Calculated properties

Within r2SCAN+D4, In₆CN₂ in #2 is found to have an electronic density of states near the Fermi level (within about 0.4 eV) of 0.216 states/eV per atom.

Gold-site palladium in Be₁₂Au in #139 (1 out of 4) was studied in N12, where its electronic density of states near the Fermi level (within about 0.4 eV) equals 0.214 states/eV per atom.

Titanium-site gold in H-phase Ti₂AlC (1 out of 16) was studied in r2SCAN+rVV10, where its electronic density of states near the Fermi level (within about 0.4 eV) equals 0.462 states/eV per atom.

A neutral strontium vacancy defect in SrCaPd₄In₂ in #187 (supercell of 32 atoms) was studied in DFT-r2SCAN, where its electronic density of states near the Fermi level (within about 0.4 eV) equals 0.433 states/eV per atom.

Within DFT-r2SCAN, Si₅C in #115 is found to have an electronic density of states near the Fermi level (within about 0.4 eV) of 0.040 states/eV per atom.

A neutral selenium vacancy defect (next to 2 Te) in BaTeSe in #44 (supercell of 36 atoms) was studied in DFT-r2SCAN, where its electronic density of states near the Fermi level (within about 0.4 eV) equals 0.150 states/eV per atom.

CoCu₆Al₃ in #156 was studied in DFT-PBEsol, where its electronic density of states near the Fermi level (within about 0.4 eV) equals 0.448 states/eV per atom, its spin polarisation near the Fermi level equals -23.91 % and its max. atomic spin moment ms equals 1.014 μB.

A neutral vanadium vacancy defect (site 1 of 2) in V₄C₂PS in #187 (supercell of 32 atoms) was studied in DFT-PBEsol, where its electronic density of states near the Fermi level (within about 0.4 eV) equals 0.533 states/eV per atom.

Fe₃Pt₂Ni₅ in #123 was studied in AM05, where its electronic density of states near the Fermi level (within about 0.4 eV) equals 1.151 states/eV per atom, its spin polarisation near the Fermi level equals -38.51 % and its max. atomic spin moment ms equals 2.687 μB.

Hf₃Zr₃CN₃ in #8 was studied in DFT-PBEsol, where its electronic density of states near the Fermi level (within about 0.4 eV) equals 0.534 states/eV per atom.

Neutral aluminum on the cobalt site (14-fold site) in FeCoAl in #156 (supercell of 36 atoms) was studied in DFT-HSE06, where its electronic density of states near the Fermi level (within about 0.4 eV) equals 0.249 states/eV per atom, its spin polarisation near the Fermi level equals -1.81 %, its total spin moment per cell equals 45.18 μB and its max. atomic spin moment ms equals 3.124 μB.

Within WC, La₆Ru₂Zn in #12 is found to have an electronic density of states near the Fermi level (within about 0.4 eV) of 1.010 states/eV per atom.

Hafnium-site zirconium in HfMnAu₄ in #123 (1 out of 4) was studied in DFT-PBEsol, where its electronic density of states near the Fermi level (within about 0.4 eV) equals 0.432 states/eV per atom, its spin polarisation near the Fermi level equals 15.85 %, its total spin moment per cell equals 15.53 μB and its max. atomic spin moment ms equals 3.976 μB.

Within DFT (LDA), hafnium-site sodium in Co₂HfSi₂ in #139 (1 out of 5) is found to have an electronic density of states near the Fermi level (within about 0.4 eV) of 0.538 states/eV per atom.

Be substituting for Sn in Ni3Sn in P63/mmc (1 in 6) was studied in DFT-PBEsol, where its electronic density of states near the Fermi level (within about 0.4 eV) equals 0.993 states/eV per atom.

Within DFT-PBEsol, Mg₃CuS₂Te₂ in #5 is found to have an electronic density of states near the Fermi level (within about 0.4 eV) of 0.463 states/eV per atom and an alloy formation enthalpy from the I4̄2d parent compounds Cu₂STe and Mg₂STe of 80.58 meV per atom.

A neutral iridium vacancy defect in Hf₃Ir₂Au₃ in #189 (supercell of 24 atoms) was studied in DFT-HSE06, where its electronic density of states near the Fermi level (within about 0.4 eV) equals 0.418 states/eV per atom.

Within SOGGA, a neutral In vacancy in Pt5In in C2/m (36-atom cell) is found to have an electronic density of states near the Fermi level (within about 0.4 eV) of 1.031 states/eV per atom.

In₄AsSb₃ in #2 was studied in DFT-HSE06, where its electronic density of states near the Fermi level (within about 0.4 eV) equals 0.469 states/eV per atom.

Within r2SCAN-L, YGa₃Al₂ in #164 is found to have an electronic density of states near the Fermi level (within about 0.4 eV) of 0.249 states/eV per atom.

Pd substituting for Ni in Ti2NiB2 in P4/mbm (1 in 8) was studied in mBEEF, where its electronic density of states near the Fermi level (within about 0.4 eV) equals 0.555 states/eV per atom.

Niobium-site cadmium in D022 NbPd₃ in #139 (Cd doping level: 20%) was studied in DFT-PBEsol, where its electronic density of states near the Fermi level (within about 0.4 eV) equals 0.547 states/eV per atom.

Within optB86b-vdW, a neutral Pd vacancy in Ti2MoPd in Fm-3m (32-atom cell) is found to have an electronic density of states near the Fermi level (within about 0.4 eV) of 0.666 states/eV per atom.

Within HISS, ScRh2Ni in P4/mmm is found to have an electronic density of states near the Fermi level (within about 0.4 eV) of 0.637 states/eV per atom.